- Cd<sub>3</sub>Hg<sub>2</sub>S<sub>4</sub>Te in Imm2, under an applied pressure of 1 GPa: DFT-r2SCAN volume 26.9 Å³/atom
- Nb<sub>6</sub>Pt<sub>3</sub>CuNi<sub>2</sub> in C2/m, under an applied pressure of 10 GPa: rev-vdW-DF2 density of states within about 0.4 eV of the Fermi level 0.649 states/eV per atom
- tungsten in Im-3m, +1.5% [110] uniaxial strain: OFR2 calculated band gap 0.00 eV [measured: unstrained W (Im-3m): band gap 0 eV (a metal, no gap)]
- LiVS<sub>3</sub> in Cm: r²SCAN+D3(BJ)-ATM static dielectric constant 8.8
- Mn<sub>6</sub>N in P-31m, under biaxial strain of -0.8% in the (0001) plane: DFT-HSE06 calculated band gap 0.00 eV
- vanadium disulfide in R-3m: PBEsol+SOC calculated band gap 0.00 eV
- tetragonal diiron boride, under an applied pressure of 8 GPa: HSE12s magnetic moment 1.93 μB/atom [measured: Fe2B (CuAl2 type, I4/mcm) at ambient pressure: saturation moment per atom 1.27 μB]
- antifluorite dimagnesium carbide, under biaxial strain of +2.25% in the (110) plane: DFT-r2SCAN volume 13.8 Å³/atom